First-principles data

Crystal	Space group	System	Theory	Remark	Result
Hf(NH)Cl2*-to-Hf(HCl)NCl* step over the Hf/N-terminated HfN(100) facet	-	-	harmonic transition-state theory on optB88-vdW//rev-vdW-DF2	the same calculation in rev-vdW-DF2 missed its lab check on barriers	log10 of the forward rate constant in s⁻¹ (200 °C) -18.6; log10 of the forward rate constant in s⁻¹ (300 °C) -12.9; log10 of the forward rate constant in s⁻¹ (400 °C) -8.9; log10 of the backward rate constant in s⁻¹ (300 °C) 10.8
clean (110) surface of InAs	-	reaction SiH3(NiPr2) → SiH3* + NiPr2* (dissociative adsorption), cell cross-section 1.57 nm² parallel to the surface	RPBE//r2SCAN+rVV10	not checked against measurements	adsorption energy before reaction (negative if bound) 0.76 eV; reaction energy (from the separated reactants to the product) 1.20 eV; reaction energy (from the separated reactants to the product, at the best site found) 1.07 eV
amorphous In2O3	-	O atom (bonded to 4 In; 3.65 Å from the defect) at interstitial H (charge -1; as H on metal; nearest metals In at 1.8 Å, In at 2.0 Å, In at 3.1 Å, In at 3.2 Å and In at 3.2 Å)	r2SCAN	not checked against measurements; a learned potential made the glass; usually not the lowest form at this charge; without the cell's charged background, about 0.2 eV higher per unit of positive charge; with the core hole its sign may differ	initial-state O 1s binding-energy shift (relative to its element's mean in the defect-free film) -0.33 eV; initial-state O 1s binding-energy shift (relative to the same atom without the defect) 0.06 eV
bare Mo(110)	-	Hf atom (bonded to 4 N) of intact adsorbed Hf(NEt2)4, coverage 0.65 per nm²	r2SCAN ΔSCF on r2SCAN+rVV10 geometries	not checked against measurements; less sure for a transition metal in a compound	core-level Hf 4f7/2 binding-energy shift (relative to Hf bonded to 4 N in gaseous Hf(NEt2)4, after adding the adsorbate-free surface's work function) 0.09 eV; initial-state part of the Hf 4f7/2 shift (relative to Hf bonded to 4 N in gaseous Hf(NEt2)4, after adding the adsorbate-free surface's work function) 2.45 eV; final-state (screening) part of the Hf 4f7/2 shift (relative to Hf bonded to 4 N in gaseous Hf(NEt2)4, after adding the adsorbate-free surface's work function) -2.36 eV
SiH2CH3 adsorbed on the Si-terminated TaSi2(10-12) surface precovered with 11.8 Si atoms/nm²	-	1.53 nm² of surface per periodic cell	rev-vdW-DF2	-	net Bader charge on the adsorbate 0.24 e; work function change on adsorption -0.32 eV; highest harmonic wavenumber of the adsorbate 3022 cm-1
In-centred dangling bond with As₂O₂ back-bonding near the In-terminated InAs(001)/Al2O3 interface	-	1.0 Å into the InAs from interface 1, the upper cation-terminated (001) face of InAs against Al2O3, total charge +1, reaction: In-H + H on an anion → bare In + H2	HSE06	one path at one site in one model; may include a change elsewhere in the stack; the reactants have a lower arrangement; not checked against measurements	forward barrier 0.03 eV; reaction energy (final less initial state) -0.99 eV
gas-phase reaction LaCp2(NMe2) → LaCp2 + NMe2	-	-	PBE0-D3(BJ)	not checked against measurements	reaction entropy at 298 K and 1 bar 194 J/(mol K)
Ir	Fm-3m	A-step kink (close-packed edge, square microfacet) on (111) terraces, non-reconstructed (9 7 13) vicinal model, 6.8 Å between kinks, 9.1 Å terraces, Ir site with CN = 8 for r_cut = 3.25 Å	PBEsol	-	outward displacement from the bulk site (normal to the vicinal surface) -0.11 Å; mean change in its bond lengths from the bulk -1.4 %; centre of its occupied d states (relative to the Fermi level) -3.06 eV